DFT results

We ran LDA on the titanium hafnium tantalum selenide TiHfTaSe6 in P3m1 (remark: doubtful: it includes the strain energy of another functional's geometry) and found that its formation energy per atom is -1.06 eV per atom.